## bare W(110) surface, reaction HfCl4 → HfCl3* + Cl* at a full inhibitor layer of 1,2-ethanedithiol (bound by ethanedithiol → C2H5S2* + ½ H2; 3.4 per nm²), less one molecule per cell,, simulation cell cross-section 1.48 nm²
r2SCAN+rVV10 results
remark: an unconfirmed saddle
Bader charge of the reacting Hf atom at the transition state: 2.06 e
Bader charge of the reacting Cl atom at the transition state: -0.65 e

## amorphous HfO2 with 6.7 F per nm², reaction HfCl4 → HfCl4* (between the inhibitors) at a full inhibitor layer of aniline (bound by aniline → aniline*; 3.3 per nm²), less one molecule per cell,, 1.19 nm² cell, gas at 10 Pa
transition-state theory on optB88-vdW//r2SCAN+rVV10 results
remark: not checked against measurements; a lower path may exist; from a constrained structure, not a true saddle; one patch of a glass that a learned potential made; the slab has a lower form; the top may be a constrained point on the way into the layer; with estimated vibrations
log10 of the rate constant of the reaction from the adsorbed state in s⁻¹ (250 °C): 8.1

## TiN(111) covered by a complete O layer continuing the N sublattice, with H on one third of the O atoms, reaction O-H* + HfCl4 → O-HfCl3* + HCl at a full inhibitor layer of 3-hexyne (bound by hexyne + H* → C6H11*; 3.1 per nm²), less one molecule per cell,, 1.62 nm² slab cell, gas phase at 10 Pa
transition-state theory on r2SCAN+rVV10 results
remark: not checked against measurements; with estimated vibrations
Arrhenius activation energy of desorption of the gaseous product (250 °C): 0.34 eV
log10 of the prefactor of desorption of the gaseous product in s⁻¹ (250 °C): 14.4
log10 of the rate constant of desorption of the gaseous product in s⁻¹ (250 °C): 11.1

## amorphous SiO<sub>2</sub> dried to 1.4 free OH per nm², with strained Si atoms exposed, reaction O-H* + Hf(MeCp)2Me(OMe) → O-Hf(MeCp)2Me* + MeOH (Hf(MeCp)2Me(OMe) = methoxo(methyl)bis(methylcyclopentadienyl)hafnium), simulation cell cross-section 1.45 nm²
optB88-vdW//r2SCAN+rVV10 results
remark: not checked against measurements; one patch of a glass that a learned potential made; the gaseous product is hardly bound there; the slab has a lower form
reaction energy (from the separated reactants to the adsorbed products): -1.19 eV